Simulation summary

trisilylamine adsorbed on fluorinated bixbyite In2O3(111), with 3.4 bridging F per nm², coverage 0.56 per nm², intact / r2SCAN+rVV10 (remark: at best metastable, as a reacted form is lower in r2SCAN+rVV10; a bond of the surface opens) / min. d(N–In), adsorbate N to surface In 2.47 Å / min. d(Si–F), adsorbate Si to surface F 1.78 Å / largest change in d(Si–N) from the free to the adsorbed molecule 0.178 Å / largest change in d(Si–H) from the free to the adsorbed molecule 0.052 Å
SiMe3(NHSiMe3) adsorbed on bare In0.5Ga0.5As(110), coverage 0.51 per nm², intact / r2SCAN+rVV10 (remark: the alloy is an ordered stand-in) / min. d(N–In), adsorbate N to surface In 2.48 Å / largest change in d(Si–N) from the free to the adsorbed molecule 0.082 Å / largest change in d(N–H) from the free to the adsorbed molecule 0.016 Å